First-principles data

Tl3MnIn3Br8 (R-3m) by r²SCAN+U+rVV10 -> mean atoms-in-molecules (AIM) charge on Tl 0.67 e, mean atoms-in-molecules (AIM) charge on Mn 1.36 e, mean atoms-in-molecules (AIM) charge on In 0.73 e, mean atoms-in-molecules (AIM) charge on Br -0.70 e